Calculated properties

Formula, Case, Method, Remark, Transition level above valence band of 4H-SiC (+1/0) [eV], Transition level above valence band of 4H-SiC (0/-1) [eV]
near-interface P_Si in SiO2/4H-SiC (polar faces), "3.2 Å into the 4H-SiC from interface 1, the Si face, (0001), of 4H-SiC against SiO2", HISS, one site in one model; one charge is only metastable; the same calculation in HSE06 missed its lab check, 3.90, 3.81